Simulation summary

Compound	System	Functional	Remark	Screening function of the repulsive pair potential at 1.1 Å	Screening function of the repulsive pair potential at 1.2 Å	Screening function of the repulsive pair potential at 1.3 Å	Screening function of the repulsive pair potential at 1.4 Å	Screening function of the repulsive pair potential at 1.5 Å	Screening function of the repulsive pair potential at 1.6 Å
neutral I atom interacting with a neutral Ta atom in vacuum	lowest state found, φ defined by V(r) = (Z_1Z_2e²/4πε_0r)φ(r)	scalar-relativistic r²SCAN	not checked against measurements; lacks spin-orbit coupling, which matters here	0.00391	0.00283	0.00207	0.00150	0.00107	0.000732